Al2Ti (Cmmm), Ti on Al's site paired with one Al vacancy, with the a axis shorter than b | r²SCAN (remark: this method missed its lab check on diffusion in compounds; uses lower magnetic states in which it wasn't relaxed) | a-axis diffusion barrier: 1.32 eV | sum of defect formation energy and migration barrier along a, stoichiometric crystal at 300 °C: 4.14 eV | E_m (∥ a) from the lowest metastable minimum on the path: 1.17 eV | E_m along b: 2.01 eV | activation energy for diffusion along b (formation + migration), stoichiometric crystal at 300 °C: 4.83 eV | diffusion barrier along [010] with the lowest metastable state along the pathway as the energy zero: 1.70 eV
fcc iridium, Co–vacancy pair moving on the Ir sublattice, path: the lowest for long-range travel | r²SCAN | migration barrier: 2.23 eV
the Mo vacancy on Al-terminated C2/m Al8Mo3(100), ideal cut, lowest-energy termination, cell with β = 101° | GGA-PBEsol (remark: the same calculation in r2SCAN missed its lab check on pure metals' adatoms; a lower path may exist) | migration barrier parallel to [0-10]: 2.30 eV | effective diffusion barrier along [0-10], formation energy plus migration barrier, stoichiometric crystal at 300 °C: 2.70 eV
diffusion of the interstitial H along the Σ7 (321)[-111] symmetric tilt grain boundary in diamond-cubic Si, defect charge +1 | r²SCAN (remark: not checked against measurements; no finite-size charge correction) | E_m along [-111]: 0.94 eV | E_m along [1-45]: 0.99 eV | minimum migration barrier over directions, relative to the bulk value: 0.46 eV
TiAl3 (I4/mmm), Co migration by the vacancy mechanism, on Al's site, paired with a vacancy of Al | optB86b-vdW on r2SCAN geometries (remark: not checked against measurements; activation energies built on it missed their lab check) | migration barrier within the (001) plane: 1.17 eV | upper bound on the barrier to 3D long-range migration, E_m: 1.69 eV | energy of the highest solute–vacancy exchange transition state above the lowest-energy solute–vacancy pair: 1.18 eV
Al3Ni5 (Cmmm), Ni-site vacancy (V_Ni), a < b setting | r²SCAN (remark: this method missed its lab check on diffusion in compounds) | a-axis diffusion barrier: 1.43 eV | sum of defect formation energy and migration barrier along a, stoichiometric crystal at 300 °C: 2.51 eV | E_m (∥ a) from the lowest metastable minimum on the path: 1.28 eV | E_m along b: 1.43 eV | activation energy for diffusion along b (formation + migration), stoichiometric crystal at 300 °C: 2.51 eV | diffusion barrier along [010] with the lowest metastable state along the pathway as the energy zero: 1.28 eV
diffusion of the Ni vacancy in bulk NiAl | GGA-PBEsol (remark: the same calculation in r2SCAN missed its lab check) | migration energy: 2.64 eV
Mo2N (I41/amd), Mn migration by the interstitial mechanism | RPBE on r2SCAN geometries (remark: not checked against measurements; the host's order may not be its lowest; the perfect host can distort, which makes this less sure; the ideal crystal is unstable in this method; a lower, rearranged form of the interstitial may be missing; a lower path may be missing) | barrier to long-range 3D migration: 0.51 eV | solution energy at the highest saddle point, relative to bulk Mn: 4.26 eV
sinoite (disilicon dinitride oxide), H hopping between interstitial positions, path: the lowest for long-range travel along one line, charge -1 | r²SCAN (remark: not checked against measurements) | migration barrier: 0.93 eV
Ti vacancy on the Si/Ti-terminated (001) surface of C49 TiSi2, ideal, unreconstructed surface | RPBE (remark: the same calculation in r2SCAN missed its lab check on pure metals' adatoms; a lower path may exist; a lower form of the defect may exist; uses lower magnetic states in which it wasn't relaxed; this ideal face wouldn't be stable in equilibrium) | migration barrier parallel to [100]: 2.22 eV
zirconium(III) nitride (Fm-3m), Cu hopping between interstitial positions | HSE06 on r2SCAN geometries (remark: not checked against measurements; a hybrid on so coarse a k-mesh is unreliable in a metal) | barrier to long-range 3D migration: 1.01 eV
Mo adatom on the bcc Mo(321) surface, larger periodic cell containing 144 sites, ideal bulk-truncated surface | GGA-PBEsol (remark: the same calculation in r2SCAN missed its lab check) | migration barrier parallel to [-111]: 0.70 eV | migration energy perpendicular to [-111]: 1.68 eV
Si vacancy on Si-terminated W5Si3-type W5Si3(101), topmost atoms moved to the most favorable positions found, as-cut periodicity retained | RPBE (remark: the same calculation in r2SCAN missed its lab check on pure metals' adatoms; a lower path may exist; a lower form of the defect may exist; uses lower magnetic states in which it wasn't relaxed) | migration energy perpendicular to [-1-11]: 2.21 eV | Q_⊥ (E_f + E_m) for diffusion perpendicular to [-1-11], stoichiometric crystal at 300 °C: 2.72 eV
Al adatom on Al-terminated D513 Cu2Al3(0001), topmost atoms moved to the most favorable positions found, as-cut periodicity retained | RPBE (remark: the same calculation in r2SCAN missed its lab check on pure metals' adatoms; this form of the face wouldn't be stable in equilibrium) | migration barrier: 0.72 eV
TiTaN2 (I41/amd), W migration by the interstitial mechanism, an ordered alloy | optB86b-vdW on r2SCAN geometries (remark: not checked against measurements) | E_m along [100]: 1.31 eV | barrier to long-range 3D migration: 1.34 eV | solution energy at the highest saddle point, relative to bulk W: 10.73 eV
CNTi2 (I41/amd), vacancy-mediated migration of Co, atomically ordered alloy, impurity substituting for titanium and paired with a vacant titanium site | r²SCAN (remark: not checked against measurements; activation energies built on it missed their lab check) | barrier to long-range 3D migration: 3.57 eV | energy of the highest solute–vacancy exchange transition state above the lowest-energy solute–vacancy pair: 1.96 eV